[DFT (r2SCAN)] gallium zinc oxide (amorphous, 2 Ga per 1 Zn), O atom (bonded to 2 Ga and 1 Zn; 2.90 Å from the defect) at interstitial H (charge -1; as H on metal; nearest metals Zn at 1.7 Å, Zn at 1.7 Å, Ga at 2.5 Å, Ga at 3.1 Å and Ga at 3.3 Å) (remark: such values missed their lab check; a learned potential made the glass; usually not the lowest form at this charge; includes a lasting rearrangement of the glass): nuclear quadrupole coupling constant C_Q of ¹⁷O = 5.61 MHz, asymmetry η_Q of the quadrupole coupling tensor = 0.28
[a mean-field microkinetic model on optB88-vdW//rev-vdW-DF2 (worse than guessing on published processes)] thermal ALD of Ti5Si3 on Si/Ti-terminated Ti5Si3(0001) from Ti(CH3)Cl3, then Si3H8, doses: 10 Pa for 2 s then 100 Pa for 10 s, with 5 s purges (remark: this model missed its lab check; growth from the precursor alone may be false; the model has no sink for the precursor's carbon, so any that stays limits growth; saturation is unsure, as dense layers rebuild the surface; no growth of Ti5Si3, with solid SiC favoured; that may be false, as this functional puts deposition too far uphill): net areal density of Si atoms added per cycle at 200 °C = 0.00 atoms/nm², net areal density of Ti atoms added per cycle at 200 °C = 0.00 atoms/nm², net areal density of Si atoms added per cycle at 300 °C = 0.00 atoms/nm², net areal density of Ti atoms added per cycle at 300 °C = 0.00 atoms/nm², net areal density of Si atoms added per cycle at 400 °C = 0.00 atoms/nm², net areal density of Ti atoms added per cycle at 400 °C = 0.00 atoms/nm²
[r2SCAN+rVV10] Zn4 adsorbed on single-layer 1T-SnS2, lowest form found, unreacted with the surface (remark: this method missed its lab check; the flat form isn't level): formation energy per atom relative to the bulk metal = 0.79 eV, average energy per atom needed to remove all atoms of the cluster from the surface to vacuum as free atoms = 0.89 eV, E_2 + E_2 − E_N (adsorbed clusters, N the total number of atoms) = 0.45 eV
[rev-vdW-DF2] SiCH3 adsorbate on a Ni/Si-terminated NiSi(010) slab (bulk axes b < a < c): shortest interfacial Si–Ni bond, adsorbate Si to surface Ni = 2.30 Å, shortest Si(adsorbate)–Si(surface) bond length = 2.40 Å, intra-adsorbate C–H bond length = 1.10 Å, intra-adsorbate C–Si bond length = 1.89 Å
[DFT (r2SCAN)] ordinary Si-Si bond near the interface between SiO2 and Si(001) (model 3), 1.6 Å into the Si from interface 1, total charge 0, reaction: Si-Si + H2S → Si-SH + H-Si (remark: one path at one site in one model; an end point may not be fully relaxed; more than one step, with one saddle converged; not checked against measurements): activation energy of the forward reaction = 2.05 eV
[PBEsol on HSE06 geometries] θ-Al2O3 (C2/m), Hf on Al's site next to Hf on Al's site, charge +1, spin 1/2, on the Al site with 6 O at a mean 1.93 Å and the Al site with 6 O at a mean 1.93 Å, about Cs symmetry, nucleus: Al with 4 O at 1.74 to 1.78 Å, 3.28 Å from the atom with the most spin, mean of 2 alike: N↑ − N↓ in the atom's Voronoi cell = 0.002 electrons
[DD-r2SCAN] m-hafnium(IV) oxide, In-In pair (In(Hf)–In(Hf)), in its lowest form at each charge (remark: not checked against measurements): V_rel (q = 0) = 6.1 Å³, slope of the defect formation energy versus biaxial strain in the (001) plane (tensile positive) for charge state 0 = -104 meV/%, dE_f/dε (uniaxial stress ∥ [100], tensile ε > 0, q = 0) = -60 meV/%
[DFT-PBEsol] HfO2 with the monoclinic P21/c structure and dual cation substitution by Sc (6.25%) and V (6.25%), stress-free, one quasi-random Hf28Sc2V2O64 cell: mean strain-clamped static permittivity, electronic plus ionic = 25.1, lowest principal static dielectric constant at constant strain = 15.9, intermediate principal value of the clamped static dielectric tensor = 24.1, ε_max^S (static, largest principal value) = 35.3